Compound & Symmetry & Theory & Remark & Result & observed \\
\hline
intermetallic Sc$_4$RuZn & #123 & r2SCAN meta-GGA & - & D$_{calc}$ 4.72 g/cm³ & - \\
intermetallic ScZr$_2$Zn & #99 & r2SCAN meta-GGA & - & D$_{calc}$ 5.73 g/cm³ & - \\
intermetallic CuAu$_4$In$_4$ & #121 & r2SCAN meta-GGA & elastically unstable & D$_{calc}$ 11.1 g/cm³ & - \\
Pb2NiWO6 & Fm-3m & r2SCAN+U & - & D$_{calc}$ 9.94 g/cm³ & - \\
La$_3$BiSe$_6$ (lanthanum bismuth selenide) & #36 & r2SCAN+rVV10 & - & D$_{calc}$ 5.98 g/cm³ & - \\
intermetallic Sr$_2$CuAu$_3$Zn$_4$ & #115 & r2SCAN meta-GGA & - & D$_{calc}$ 8.77 g/cm³ & - \\
Ti3PtO & I4/mcm & r2SCAN meta-GGA & - & D$_{calc}$ 8.67 g/cm³; bulk modulus 192 GPa; v$_l$ 5.48 km s⁻¹; sound velocity v$_T$ (shear mode) 2.40 km s⁻¹; mean sound speed 2.71 km s⁻¹; Θ$_D$ 338 K & - \\
Ag$_5$SiO$_4$ & #58 & r2SCAN meta-GGA & - & D$_{calc}$ 7.40 g/cm³ & - \\
HoWO$_4$Cl & #12 & r2SCAN meta-GGA & - & D$_{calc}$ 6.21 g/cm³ & - \\
MnHfF$_6$ (manganese hafnium fluoride) & #225 & r2SCAN+U & - & D$_{calc}$ 4.15 g/cm³ & density 4.25 g/cm³ (X-ray density, X-ray powder diffraction) \\
Au2InGaSe4 & I-4 & r2SCAN+rVV10 & - & D$_{calc}$ 7.24 g/cm³ & - \\
Sr$_2$P$_3$ (strontium phosphide) & #52 & r2SCAN meta-GGA & - & D$_{calc}$ 3.62 g/cm³ & - \\
Chevrel phase CaMo$_6$S$_8$ & - & r2SCAN meta-GGA & - & D$_{calc}$ 5.17 g/cm³ & - \\
YRhPdZn & F-43m & r2SCAN meta-GGA & elastically unstable & D$_{calc}$ 8.89 g/cm³ & - \\
C$_{10}$H$_{18}$MnN$_4$O$_{10}$ & #12 & r2SCAN+U+rVV10 & elastically unstable & D$_{calc}$ 1.81 g/cm³ & - \\
Ni2CuGa & Fm-3m & r2SCAN meta-GGA & elastically unstable & D$_{calc}$ 9.19 g/cm³ & - \\
Ag$_7$PdF$_{12}$ (silver palladium fluoride) & #148 & r2SCAN meta-GGA & - & D$_{calc}$ 6.07 g/cm³ & - \\
intermetallic PuNi$_5$ & #191 & r2SCAN meta-GGA & - & D$_{calc}$ 11.2 g/cm³ & density 10.8 g/cm³ (CaZn5 type, X-ray) \\
C12H16CaN12O16Rb2 & C2/m & r2SCAN+rVV10 & - & D$_{calc}$ 2.23 g/cm³ & - \\
Cu$_2$Au$_2$Ge (copper gold germanide) & #12 & r2SCAN meta-GGA & elastically unstable & D$_{calc}$ 13 g/cm³ & - \\
La$_3$AlCrSe$_7$ (lanthanum aluminum chromium selenide) & #1 & r2SCAN+rVV10 & - & D$_{calc}$ 5.69 g/cm³ & - \\
CrVWO$_6$ (chromium vanadium tungsten oxide) & #163 & r2SCAN+U & - & D$_{calc}$ 6.74 g/cm³ & - \\
BaZn$_3$In$_2$O$_7$ (barium zinc indium oxide) & #186 & r2SCAN meta-GGA & - & D$_{calc}$ 6.20 g/cm³ & - \\
intermetallic KTl & #194 & r2SCAN meta-GGA & - & D$_{calc}$ 5.17 g/cm³ & - \\